Simulation summary

| crystal | space group | case | theory | remark | result |
|---|---|---|---|---|---|
| Sr2Ti2O3Se3 | Cmmm | at 6 GPa | PBE | - | longest distance from O to its first shell of neighbours 1.930 Å; change in volume -5.785 % |
| TaNb3P4 | Pm | - | PBE | - | volume 17.2 Å³ per atom |
| HfW2CN2 | P3m1 | on the lattice of HfNb2CN2 | PBEsol | - | theoretical band gap 0.00 eV |
| H2MnO2 | - | sheet | PBE+D2 | - | largest spin moment on one atom 4.162 μB |
| orthorhombic MnMoB4 | Pmmm | - | PET-OMat-S (machine-learned potential) | - | bulk modulus 251 GPa |
| NbGaSe$_4$ | P2/m, no. 10 | ε$_{biax}$ = +1.6% in the (100) plane | r²SCAN+rVV10 | - | density of states within about 0.2 eV of the Fermi level 0.286 states/eV per atom |
| ScGa$_5$N$_6$ | Cm, no. 8 | - | PET-OMat-S (machine-learned potential) | - | shear modulus (Hill average) 86.66 GPa; Young's modulus (Hill average) 219.9 GPa; Poisson's ratio (Hill average) 0.269; longitudinal speed of sound in a polycrystal 7.123 km/s; transverse speed of sound in a polycrystal 4.005 km/s; elastic Debye temperature 575.8 K |
| Mo$_2$W | P-3m1, no. 164 | ε$_{biax}$ = +1% in the (0001) plane | PBEsol | - | lowest optical phonon at the zone centre (negative if imaginary) 172.0 cm⁻¹ |
| Pb$_3$S$_2$Se | P-3m1, no. 164 | - | PBEsol | doubtful: the gap is so narrow that the bands may be crossed or inverted | theoretical smallest direct gap 0.117 eV |
| Cu$_3$AgO$_2$ | R-3m, no. 166 | - | PBE+D3(BJ) | - | hole mass (harmonic mean over directions) 0.494 m_e |
| PbSiC$_2$ | P-4m2, no. 115 | - | PBE | - | volume 14.1 Å³ per atom |
| 3C-GeC | - | +2% biaxial strain parallel to (001), zero out-of-plane strain | r2SCAN | - | energy relative to the unstrained cell 12.19 meV/atom; mean in-plane stress, positive in tension 8.488 GPa |
| ordered BaZr$_{0.5}$Hf$_{0.5}$O$_3$ | P4/mmm, no. 123 | - | HSE06@PBE | - | theoretical band gap 5.09 eV |
| ordered In$_{1.5}$Ga$_{1.5}$N$_2$As | P3m1, no. 156 | ε$_{biax}$ = +0.5% in the (10-10) plane | PBE | - | lattice constant c 18.25 Å; density 5.915 g/cm³; mean distance to the nearest neighbour 2.197 Å; shortest distance from As to its first shell of neighbours 2.370 Å; longest distance from As to its first shell of neighbours 2.536 Å; strain normal to the (10-10) plane -0.392 % |
| Bi$_2$La | Cmce, no. 64 | - | PBEsol | - | density of states within about 0.4 eV of the Fermi level 0.449 states/eV per atom |
| SiZrO$_4$ | Pmmn, no. 59 | - | LDA | - | electron effective mass 0.41 electron masses |
| TaNbO5 | C2/m | -2.4% uniaxial strain along [010] | PBEsol | - | electron effective mass 0.90 electron masses |
| GaScN2 | P3m1 | - | r²SCAN+rVV10 | - | electron effective mass 0.47 electron masses |
| Ni$_4$Nb$_9$Ge | I4/mcm, no. 140 | - | PBE | - | magnetic moment 0.00 μB per atom |
| Al$_2$NiCo | Cmcm, no. 63 | ε$_{biax}$ = -1% in the (001) plane | MACE-MPA-0 (machine-learned potential) | - | volume 11.7 Å³ per atom |
| KBaPbNbO6 | F-43m | - | PBEsol | - | electron effective mass 0.28 electron masses |
| ordered W$_{0.25}$Mo$_{0.75}$S$_2$ | - | isolated sheet, uniaxial Δa/a$_0$ = +1.5%, with a the shortest lattice vector | HSE06@PBE | - | theoretical band gap 2.09 eV |
| ordered Ba$_{0.5}$Sr$_{0.5}$RuO$_3$ | P4/mmm, no. 123 | ε$_{biax}$ = -4.5% in the (001) plane | PBE | - | density of states within about 0.2 eV of the Fermi level 0.702 states/eV per atom; mean in-plane stress, positive in tension -12.44 GPa |
| Li$_5$FBr$_4$ | I4/mmm, no. 139 | - | PBE | - | formation energy -1.79 eV per atom |